Calculated properties

PBEsol on HSE06 geometries run on Si, Nb_{i}, charge +2, spin 3/2, about Td symmetry, nucleus: Nb with 10 Si at 2.49 to 2.79 Å, part of the defect and with the most spin (remark: transition-metal guests' couplings missed their lab check; sensitive to the k-mesh; much of the isotropic part may be the PAW potential's error; the PAW potential put a test molecule's isotropic part far off; the orbital term is left out, and may be large) finished: isotropic hyperfine parameter a(⁹³Nb) = -18.6 MHz
DD-PBE0 on HSE06 geometries run on alpha-quartz SiO2, Nb_{Si}, charge -1, spin 1, about C2 symmetry, nucleus: Nb with 4 O at 1.97 to 2.02 Å, part of the defect and with the most spin (remark: transition-metal guests' couplings missed their lab check; much of the isotropic part may be the PAW potential's error; the PAW potential put a test molecule's isotropic part far off; the orbital term is left out, and may be large) finished: isotropic hyperfine parameter a(⁹³Nb) = -77.6 MHz